DFT results

VPt7 [I4/mmm], (100) surface, 9.7 Å film by DFT-LDA => electronic density of states near the Fermi level (within about 0.2 eV) 1.160 states/eV per atom, near-EF spin polarization 21.47 %, largest on-site spin moment 1.347 μB
Sn2Ge3S2Se3 [Cm], (010) surface, 4.0 Å film by HSE06 hybrid DFT => theoretical energy band gap 1.68 eV
Cu4Zn3 [I4/mmm], point defect Ga_Zn (next to 6 Cu and 8 Zn), 1 in 15 by r2SCAN+rVV10 => substitution energy 0.09 eV
La2BiTe(11-20) surface [R-3m], 6.9 Å film by r2SCAN meta-GGA => work function 3.11 eV
BaPtZn(11-20) surface [P-6m2], 4.4 Å film by HSE06 hybrid DFT (remark: doubtful: it includes the strain energy of another functional's geometry) => surface energy per unit area 0.56 J m⁻²
Sc2ZnGa(110) surface [Fm-3m], 11.7 Å film by HSE06 hybrid DFT (remark: doubtful: it includes the strain energy of another functional's geometry) => surface energy per unit area 1.42 J m⁻²
LiRaAgAs2 [I-4m2], point defect Pb_As, 1 in 10 by r2SCAN meta-GGA => substitution energy 1.06 eV
RbVBr3 [P63/mmc] by HSE06 hybrid DFT => theoretical largest spacing between adjacent energy levels near the Fermi level 3.108 eV, theoretical E_gap (HOMO-LUMO) 3.108 eV, largest on-site spin moment 2.558 μB [experiment: ordered moment 1.53 μB (for V, neutron diffraction)]